orthorhombic BaLaAuS2Se in Cmcm, #63 by r2SCAN+D4 => mean atomic volume 27 Å³/atom